Computed values

Task: estimate the r2SCAN+D4 result for Zr2TeO6 [P21/c].
Answer: theoretical density 5.95 g/cm3 and decomposition energy (negative if stable) 36 meV per atom

Q: What does r2SCAN give for Cu₂O [Fd-3m]?
A: The theoretical density is 3.24 g/cm3, the decomposition energy (negative if stable) is 241 meV per atom and the energy of cohesion is 3.82 eV/atom.
When Cu2O (Pn-3m) is measured, the cohesive energy is 3.7721 eV per atom (0 K). When Cu2O (cubic, Pn-3m) is measured, the density is 6 g/cm³ (298 K).

Q: What does HSE06 give for SnICl [Pnma] (carriers: electrons)?
A: The minimum vertical separation between the two lowest conduction bands near the CBM (HSE06, up to 5 eV) is 0.00 eV and the limited conduction-band DOS effective mass from HSE06 is 1.32 m0.

Q: What does r2SCAN give for V5ReSi2 [P-4m2]?
A: The incompressibility is 236 GPa.